Computed values

compound; space group; system; theory; result
MgCr2O4; Fd-3m; temperature: 300, mass of: Cr, mass: 27.0; Boltzmann equation in r²SCAN, with Cr's mass set to 27; "r²SCAN BTE mode-averaged phonon linewidth normalized by frequency at 300 K with mass substitution on one element 0.36 %; wave-like tunneling fraction of the lattice thermal conductivity at 300 K from the Boltzmann transport equation in r2SCAN with the mass of one element altered 1.82 %; four-phonon contribution to the total scattering rate of heat-carrying phonons at 300 K with one element's mass modified (BTE, r2SCAN) 4.2 %; phonon mean free path at 50% cumulative lattice thermal conductivity at 300 K (BTE, r2SCAN, one element's mass changed) 160.9 nm"
Li2NiSnO4; P2/m; temperature: 300, grain: 20, mass of: Li, mass: 1.0; Boltzmann equation in r²SCAN, with Li's mass set to 1; "r²SCAN BTE mode-averaged phonon linewidth normalized by frequency at 300 K with mass substitution on one element 6.50 %; wave-like tunneling fraction of the lattice thermal conductivity at 300 K from the Boltzmann transport equation in r2SCAN with the mass of one element altered 8.56 %; four-phonon contribution to the total scattering rate of heat-carrying phonons at 300 K with one element's mass modified (BTE, r2SCAN) 21.5 %; phonon mean free path at 50% cumulative lattice thermal conductivity at 300 K (BTE, r2SCAN, one element's mass changed) 12.3 nm"
ZnCoS2; P-4m2; temperature: 300, mass of: Co, mass: 55.9; Boltzmann equation in r²SCAN, with Co's mass set to 55.9; "r²SCAN BTE mode-averaged phonon linewidth normalized by frequency at 300 K with mass substitution on one element 1.50 %; wave-like tunneling fraction of the lattice thermal conductivity at 300 K from the Boltzmann transport equation in r2SCAN with the mass of one element altered 0.20 %; four-phonon contribution to the total scattering rate of heat-carrying phonons at 300 K with one element's mass modified (BTE, r2SCAN) 18.7 %; phonon mean free path at 50% cumulative lattice thermal conductivity at 300 K (BTE, r2SCAN, one element's mass changed) 432.6 nm"
LiTaW2ON4; P-6c2; temperature: 300, mass of: Ta, mass: 24.3; Boltzmann equation in r²SCAN, with Ta's mass set to 24.3; "r²SCAN BTE mode-averaged phonon linewidth normalized by frequency at 300 K with mass substitution on one element 1.18 %; four-phonon contribution to the total scattering rate of heat-carrying phonons at 300 K with one element's mass modified (BTE, r2SCAN) 5.1 %; phonon mean free path at 50% cumulative lattice thermal conductivity at 300 K (BTE, r2SCAN, one element's mass changed) 91.6 nm"